Within r2SCAN, Ac4AsS3 (R-3m) is found to have a smallest eigenvalue of the plasma frequency tensor of 4.41 eV, an intermediate-to-maximum principal plasma frequency ratio of 1, a solar absorption efficiency of a flat surface of 44 %, a luminous transmittance in daylight (200 nm film) of 7 %, a −ε1/ε2 at 555 nm of 0.00 and a reflectance (555 nm) of 7 %.